First-principles data

Q: What does PBE+D3 give for AlTa$_{2}$C MAX phase (remark: without LO-TO splitting)?
A: The maximum zone-center phonon frequency (no LO-TO splitting) is 677 cm⁻¹.